Crystal, Space group, Functional, Remark, ΔE_mix vs. R-3m SrTl2O2 and R-3m SrK2O2 [meV per atom]
monoclinic Sr2K3TlO4, "Cm, no. 8", HSE06+D3(BJ), doubtful: it includes the strain energy of another functional's geometry, -102.4